HfO2 (Pca21), Si on Hf's site, charge -1, spin 1/2, about C1 symmetry, nucleus: Hf with 7 O at 2.10 to 2.25 Å, 3.28 Å from the atom with the most spin
functional: PBEsol on HSE06 geometries
remark: the electron may be partly the host's own; the isotropic part lacks core polarization
¹⁷⁷Hf Fermi contact hyperfine interaction: 11.3 MHz
¹⁷⁷Hf dipolar HFC A_dip (A∥ = A_iso + 2A_dip): 0.86 MHz